the reaction SiH2I* → SiH2* + I* on Si/Ti-terminated Ti5Si3(0001) / RPBE//rev-vdW-DF2 (remark: not checked against measurements; the program warned about an electronic state) / reaction energy for separately adsorbed reactants and products -0.86 eV
F/Si(100)-(2×1) (1 ML, one F per dimer atom), N atom (in C2H6N; bonded to 2 C, and to Si of the surface) of reacted Ta(NMe2)5 (split into C8H24FN4Ta (with F from the slab, with no bond to the surface) and C2H6N (on Si)), coverage = 0.85/nm2 / r2SCAN ΔSCF on r2SCAN+rVV10 geometries (remark: its lab check passed, but had no case like this; other products may be lower) / N 1s core ionization energy (relative to the vacuum level of the surface with no adsorbate, calibrated using one experimental peak) 404.03 eV
amorphous gallium zinc oxide with an atomic Ga:Zn ratio of 2:1, Ga atom (bonded to 4 O; 2.96 Å from the defect) at interstitial H (charge -1; as a hydroxyl; nearest metals Ga at 2.5 Å, Zn at 2.6 Å, Ga at 2.7 Å, Zn at 2.7 Å and Zn at 2.9 Å) / r²SCAN (remark: such values missed their lab check; a learned potential made the glass; metals trap two of the electrons; includes a lasting rearrangement of the glass) / ⁷¹Ga quadrupole coupling C_Q (eQV_zz/h) 20.9 MHz / asymmetry parameter η of the electric field gradient tensor 0.57
atomic H adsorbed on Mo(110) precovered with 1.7 PhMe per nm², 1.75 nm² cell / rev-vdW-DF2 (remark: the search may have missed a lower arrangement of the layer) / Bader net charge Q_ads -0.47 e / adsorption-induced work function change 0.01 eV / wavenumber of the stiffest harmonic adsorbate mode 1125 cm-1
H* on Ru(0001) with 11.8 pre-adsorbed H* per nm², 1.02 nm² of surface per periodic cell / RPBE//rev-vdW-DF2 (remark: the same calculation in rev-vdW-DF2 missed its lab check on clean surfaces) / ΔEf (vs. H2(g)) -0.36 eV / adsorption energy penalty vs. the clean surface (positive = weaker binding) 0.11 eV
Cl transfer to the surface (SiHCl3* → SiHCl2* + Cl*) on the Si-terminated Mo3Si(110) slab with a preadsorbed I layer of 5.9 atoms nm⁻², 1.35 nm² of surface per periodic cell / r2SCAN+rVV10//rev-vdW-DF2 (remark: the same calculation in rev-vdW-DF2 missed its lab check on clean surfaces' barriers; an adsorbed state may be short-lived; the layer rearranges into a higher form than its reference, and a lower one may exist; only an estimate, as no saddle converged) / reverse activation barrier from the separately adsorbed products 0.35 eV
aqueous cleavage of the Ge-O bond of GeH(GeH3)2-OH (a cluster model of germanium) by acid hydrolysis with H3O⁺, 3 additional explicit H₂O, etchant at 1 mol L⁻¹, associative reaction path / LC-ωPBE-D3(BJ)/SMD//B3LYP-D4 (remark: this method missed its lab check) / G_rel of the reactant complex (RC) at 25 °C, with the infinitely separated reactants set to zero 16.9 kJ/mol / ΔG(INT) vs. separated reactants (adduct, 25 °C) 20.9 kJ/mol / Gibbs free energy of the product complex relative to the separated reactants at 25 °C 18.3 kJ/mol
bare zinc-blende ZnS(110), C atom (bonded to 2 H, O and C) of intact adsorbed EtOH, coverage 0.82 per nm² / PBEsol ΔSCF on r2SCAN+rVV10 geometries (remark: its lab check passed, but had no case like this) / C 1s core ionization energy (relative to the vacuum level of the surface with no adsorbate, calibrated using one experimental peak) 291.95 eV
perovskite BaTiO3 with 1 Mg for Ti and 1 W for Ti in 8 formula units, lowest arrangement found, stress-free, space group Cm, pseudocubic axes a ≤ b ≤ c, single domain at 0 K and fixed strain / GGA-PBEsol (remark: the same calculation in r2SCAN+rVV10 missed its lab check; the cell is polar, so this may be a frozen ferroelectric's response) / mean zero-frequency dielectric permittivity ε(0) 79.6 / static εr (E ∥ a) 100 / static relative permittivity along the b axis 100 / c-axis static dielectric constant 38.7
polar orthorhombic (Pca21) Hf0.5Zr0.5O2 with Sr on 3.12% of the cation sites and Ta on 6.25% of the cation sites, stress-free, one quasi-random Zr15Hf14Ta2SrO64 cell / DFT-LDA (remark: not checked against measurements) / cell length a 5.206 Å / lattice constant b 5.004 Å / unit-cell edge c 5.023 Å
unsupported 6-cation-layer ZrO2 (-111) slab cleaved from the monoclinic P21/c phase, unpassivated, 44 Å² cell containing 2 Lu_Zr and 1 oxygen vacancy, dopants in the second cation layer from the surface / PBEsol on r2SCAN+rVV10 geometries (remark: the same calculation in r2SCAN+rVV10 missed its lab check; includes a move of the O vacancy to the surface) / segregation energy of Lu from the film's middle, negative if favorable -0.509 eV per Lu
Ru(CH3CH(CH2)CH3)Cl(CO)3* → Ru(CH3C(CH2)CH3)Cl(CO)3* + H* on the Al/Ru-terminated RuAl(110) surface / rev-vdW-DF2 (remark: this method puts whole depositions too far uphill; a ligand is bound by another atom than usual) / reaction energy for separately adsorbed reactants and products -0.53 eV
TaN(001)/a-HfO2/TaN(001) (+4.8 O/nm²), Ta atom (bonded to 5 N at 2.21 to 2.26 Å and 1 Ta at 2.87 Å; 3.0 Å from the defect's centre; 2.1 Å into the electrode from the electrode's outer plane) at O on N's site (0.9 Å outside the electrode's outer plane) in a stack / LAK ΔSCF on r2SCAN geometries (remark: atoms' shifts narrowly missed their lab check; one small model of the interface; the stack has a lower, rebuilt form) / Ta 4f core-level shift (CLS) referenced to the same atom in the defect-free cell -0.22 eV
α-Al2O3 in No. 167, Ru replacing Al (Ru_Al), charge +2, spin 3/2, about C3 symmetry, nucleus: Al with 6 O at 1.82 to 2.05 Å, 3.6 Å from the atom with the most spin, mean of 3 alike / PBEsol on HSE06 geometries (remark: the isotropic part lacks core polarization) / isotropic hyperfine parameter a for ²⁷Al 2.10 MHz / b(²⁷Al) = (A∥ − A_iso)/2 0.70 MHz
4H-SiC, defect pair of a Si antisite on the C site and O at an interstitial site (Si_C–O_i), global-minimum configuration found for each charge state / DD-r2SCAN (remark: not checked against measurements) / lowest principal value of the defect elastic dipole, q = +2, Fermi energy at the valence-band maximum (expansion positive) 5.6 eV / intermediate principal value of the force dipole tensor (elastic dipole, positive for dilation of the crystal) in the +2 charge state, EF at the valence band top 28.1 eV / maximum principal elastic dipole, charge +2, EF − E_VBM = 0 (positive for expansion) 41.3 eV
product complex of the gas-phase ligand exchange MoO2(acac)2 + SiH(CH3)3 → MoH(O)2(acac) + Si(CH3)3(OC(CH3)(CHC(CH3)(O))), singlet; acac: acetylacetonate / PBE0-D3(BJ)//ωB97X-D3(BJ) (remark: not checked against measurements) / H_rel (298 K, separated reactants as zero) 3.5 kJ/mol